We ran the Wannier-Mott model (on r2SCAN's masses and permittivity) on alpha-TeI and found that its a<sub>exc</sub> (Wannier-Mott) is 23.2 Å and its Wannier-Mott exciton binding energy is 0.032 eV. When AgPb<sub>2</sub>Br<sub>5</sub> (space group No. 15) is calculated with the Wannier-Mott model (on r2SCAN's masses and permittivity), the a<sub>exc</sub> (Wannier-Mott) is 6.2 Å and the Wannier-Mott exciton binding energy is 0.203 eV. When CsSnCl<sub>3</sub> (space group No. 161) is calculated with the Wannier-Mott model (on r2SCAN's masses and permittivity), the a<sub>exc</sub> (Wannier-Mott) is 3.7 Å and the Wannier-Mott exciton binding energy is 0.555 eV. When Li<sub>4</sub>ZnSb<sub>2</sub> (space group No. 160) is calculated with the Wannier-Mott model (on r2SCAN's masses and permittivity), the a<sub>exc</sub> (Wannier-Mott) is 92.5 Å and the Wannier-Mott exciton binding energy is 0.007 eV. When Al<sub>3</sub>PS<sub>3</sub> (space group No. 25) is calculated with the Wannier-Mott model (on r2SCAN's masses and permittivity), the a<sub>exc</sub> (Wannier-Mott) is 9.6 Å and the Wannier-Mott exciton binding energy is 0.144 eV. We ran the Wannier-Mott model (on r2SCAN's masses and permittivity) on Li<sub>3</sub>InN<sub>2</sub> (space group No. 206) and found that its a<sub>exc</sub> (Wannier-Mott) is 14.4 Å and its Wannier-Mott exciton binding energy is 0.090 eV. When LiCuGa2Te4 (space group I-4) is calculated with the Wannier-Mott model (on r2SCAN's masses and permittivity), the a<sub>exc</sub> (Wannier-Mott) is 47.6 Å and the Wannier-Mott exciton binding energy is 0.017 eV. We ran the Wannier-Mott model (on r2SCAN's masses and permittivity) on Ca<sub>2</sub>CSb (space group No. 139) and found that its a<sub>exc</sub> (Wannier-Mott) is 8.6 Å and its Wannier-Mott exciton binding energy is 0.087 eV. We ran the Wannier-Mott model (on r2SCAN's masses and permittivity) on RbAu (space group No. 62) and found that its a<sub>exc</sub> (Wannier-Mott) is 15.7 Å and its Wannier-Mott exciton binding energy is 0.064 eV. When Cu<sub>2</sub>Ga<sub>2</sub>Te<sub>3</sub>S (space group No. 7) is calculated with the Wannier-Mott model (on r2SCAN's masses and permittivity), the a<sub>exc</sub> (Wannier-Mott) is 61.1 Å and the Wannier-Mott exciton binding energy is 0.012 eV. When Ca<sub>3</sub>C<sub>3</sub>Cl<sub>2</sub> (space group No. 63) is calculated with the Wannier-Mott model (on r2SCAN's masses and permittivity), the a<sub>exc</sub> (Wannier-Mott) is 5.1 Å and the Wannier-Mott exciton binding energy is 0.315 eV. We ran the Wannier-Mott model (on r2SCAN's masses and permittivity) on Cu<sub>2</sub>Ga<sub>2</sub>Te<sub>3</sub>Se (space group No. 5) and found that its a<sub>exc</sub> (Wannier-Mott) is 112.5 Å and its Wannier-Mott exciton binding energy is 0.006 eV.